- rhombohedral CaMnB2O6 [R-3, #148]: r2SCAN+U distance between the nearest boron and oxygen atoms 1.37 angstrom, distance between the nearest manganese and oxygen atoms 1.90 angstrom, distance between the nearest calcium and oxygen atoms 2.37 angstrom
- Mn8Si [Fmm2]: r2SCAN meta-GGA shear modulus of elasticity 57.9 GPa, modulus of elasticity 141 GPa, Poisson ratio 0.22, crystallographic density Dx 6.39 g cm⁻³, bulk modulus of elasticity 84.1 GPa, universal anisotropy index (5G_V/GR + KV/KR − 6) 3.0
- hexagonal Zn3PtSc3Si2 [P-62m, #189]: r2SCAN meta-GGA average interband ε₂ between 800 and 2500 nm 29
- CoMn5(PO4)6 [P1]: r2SCAN+U distance between the nearest phosphorus and oxygen atoms 1.49 angstrom, distance between the nearest manganese and oxygen atoms 1.83 angstrom, distance between the nearest cobalt and oxygen atoms 1.88 angstrom
- tetragonal AlGa3Zn4Ca2 [P-4m2, #115]: r2SCAN meta-GGA E_f -0.38 eV per atom
- rhombohedral Zn2Au4CuSc [R-3m, #166]: r2SCAN meta-GGA n(Zn 3d) per atom summed over filled states 10, DOS-weighted average of E − EF over occupied Zn 3d states -7.78 eV
- monoclinic Mn2Zr2C3 [C2/m, #12]: r2SCAN meta-GGA volume 12.0 Å3/atom
- tetragonal CuIr2Hf [P4/mmm, #123]: r2SCAN meta-GGA volume 14.8 Å3/atom